r2SCAN+rVV10 run on SrCaYBiO₆ (#2) finished: theoretical band gap = 2.80 eV
r2SCAN+U run on NiAl2O4 (Imma) finished: site magnetic moment (max.) = 1.67 μ_B, J_s = 0.00 T, E(lowest non-FM order) − E(FM) = -7 meV per magnetic atom